{"compound": "intermetallic Ta6FeGa2", "space_group": "P-62m", "method": "MS-B86bl", "volume [Å³/atom]": 16}
{"compound": "SnNiRhLaAs", "space_group": "P4/nmm", "system": "(100)-oriented surface, 6.4 Å thick film", "method": "DFT (LDA)", "remark": "doubtful: it includes the strain energy of another functional's geometry", "surface energy [J/m2]": 1.3}
{"compound": "yttrium scandium telluride YSc2Te4", "system": "(001) film, approximately 13 Å thick, indexed in the unit cell of the ordered structure", "method": "DFT-HSE06", "calculated band gap [eV]": 0.0}
{"compound": "SnSi5CGe5", "space_group": "Pmm2", "system": "neutral vacancy on the tin sublattice (V_Sn), relative to the pure elements, supercell of 48 atoms", "method": "SOGGA11", "remark": "doubtful: it includes the strain energy of another functional's geometry", "formation energy [eV]": -0.3}
{"compound": "Sr6MgAg", "space_group": "I4/mmm", "method": "DFT-r2SCAN", "volume [Å³/atom]": 44}
{"compound": "intermetallic Ag4CuIn3", "space_group": "P3m1", "system": "(11-20)-oriented surface, 6.1 Å thick film", "method": "DFT-r2SCAN", "surface energy [J/m2]": 0.6}
{"compound": "SnGe2", "space_group": "I41/amd", "method": "mBEEF", "density of states within about 0.2 eV of the Fermi level [states/eV per atom]": 0.035}
{"compound": "BaSi2-type SrGe2", "system": "strontium-site calcium (Ca_Sr) (9-fold site), 1 out of 8", "method": "DFT-r2SCAN", "lattice constant a [Å]": 8.701, "lattice constant b [Å]": 6.564, "lattice constant c [Å]": 11.19, "mean distance from the doped site to its 9 nearest neighbours [Å]": 3.271, "change in volume per atom [%]": -1.690}